amorphous In-Zn oxide (In:Zn = 1:2), O atom (of a hydroxyl; neighbours Zn at 2.05 Å (which has 4 O), Zn at 2.10 Å (5 O), In at 2.30 Å (6 O); H at 0.969 Å; 0.97 Å from the defect) at interstitial H (charge +1; as a hydroxyl; nearest metals Zn at 2.4 Å, Zn at 2.5 Å, Zn at 2.6 Å, Zn at 2.7 Å and In at 2.7 Å) | r2SCAN ΔSCF (remark: a learned potential made the glass; without the cell's charged background, about 0.2 eV higher per unit of positive charge) | core-level O 1s binding-energy shift (relative to its element's mean in the defect-free film) 1.99 eV
molybdenum monocarbide in P$\bar{6}$m2, No. 187, Ir interstitial defect (Ir$_{i}$) | optB86b-vdW on r2SCAN geometries (remark: not checked against measurements; it pushes an atom of C off its site) | solution energy (against bulk Ir) 9.50 eV
hafnium diboride in P6/mmm, No. 191, O interstitial defect (O$_{i}$), p(H$_{2}$O) = p(H$_{2}$) = 1 bar, assuming no compound formation | RPBE on rescaled r2SCAN geometries (remark: not checked against measurements) | log10 of the solubility in O atoms per host atom (100 °C) -63.3 | log10 of the solubility in O atoms per host atom (400 °C) -36.2 | log10 of the solubility in O atoms per host atom (800 °C) -23.5
MgZnO2 (Pmc21) with Mo on 6.25% of the Mg sites (1.3×10²¹ cm⁻³), ordered alloy, periodic array of neutral dopants, at the undoped r2SCAN lattice, site symmetry 1 | r²SCAN (remark: not checked against measurements; another form is close in energy, and other methods may prefer it) | mean linear lattice strain if the cell were freed 0.348 % | lattice strain along a if the cell were freed 1.240 % | lattice strain along b if the cell were freed 0.339 % | lattice strain along c if the cell were freed -0.535 % | linear lattice strain per dopant density 2.63 Å³ | calculated change in the band gap from the dopants' lattice strain alone -0.005 eV
amorphous ternary oxide containing indium and gallium in a mole ratio of 2 to 1, O atom (bonded to 3 In and 1 Ga; 2.08 Å from the defect) at an O vacancy holding two H (charge +2; as one H on metal and a hydroxyl; the missing O was bonded to 1 In and 2 Ga; nearest metals Ga at 2.0 Å, Ga at 2.1 Å, In at 2.4 Å, In at 3.0 Å and Ga at 3.7 Å) | r²SCAN (remark: not checked against measurements; a learned potential made the glass; without the cell's charged background, about 0.2 eV higher per unit of positive charge; with the core hole its sign may differ) | initial-state O 1s binding-energy shift (relative to its element's mean in the defect-free film) -0.17 eV | initial-state O 1s binding-energy shift (relative to the same atom without the defect) 0.21 eV
indium(III) phosphide in F$\bar{4}$3m, No. 216, ordered alloy with silicon at a site fraction x = 1/8 on the phosphorus sublattice, charge-neutral In$_{8}$P$_{7}$Si cell with F$\bar{4}$3m symmetry, under [111] uniaxial tensile stress, remaining stresses zero | RPBE (remark: not checked against measurements; earlier instabilities weren't tested) | ideal tensile strength (first peak of the true stress) 8.98 GPa | engineering tensile strain at the peak stress 15 % | change in the ideal tensile strength from the pure host's -3.4 %
beta-gallium(III) oxide, substitutional Be on the Ga site (Be$_{Ga}$), charge +1, spin 1, on the Ga site with 4 O at a mean 1.84 Å, about C1 symmetry, nucleus: Ga with 4 O at 1.83 to 1.87 Å, 5.13 Å from the atom with the most spin | r2SCAN on HSE06 geometries (remark: a lower, rearranged state exists) | quadrupole coupling eQVzz/h of ⁶⁹Ga 20.0 MHz | net spin on the atom (in its Voronoi cell) -0.003 electrons
Co_6 on hydroxylated monoclinic HfO$_{2}$($\bar{1}$11), terminal OH density 2.3 nm⁻², bridging OH density 2.3 nm⁻², most stable cluster geometry obtained, surface reaction not included | HSE06+D3(BJ)//r2SCAN+rVV10 (remark: the same calculation in r2SCAN+rVV10 missed its lab check; rests on an intact structure that is metastable against reacting with the surface; the program warned about an electronic state) | binding energy per atom against isolated adatoms (positive if bound) 0.94 eV | binding energy per atom against free atoms (positive if bound) 2.25 eV | energy to split into adsorbed clusters of 4 and 2 atoms 0.43 eV